Computed values

## HfNb2Mo (space group Immm, no. 71)
r2SCAN+rVV10 results
density of states within about 0.2 eV of the Fermi level: 1.049 states/eV per atom
mean Fermi velocity: 4.277 10⁵ m/s

## In3GaAs4 (space group Amm2), +4.5% biaxial strain in the (001) plane
PET-MAD-S 1.6 (machine-learned potential) results
volume: 29.6 Å³ per atom

## Fe3Si2 (space group R-3m, no. 166)
AM05 results
magnetic moment: 0.92 μB per atom

## LaMnSbO6 (space group P312, no. 149), (0001) biaxial strain, ε = +2%
HISS results
largest spin moment on one atom: 2.841 μB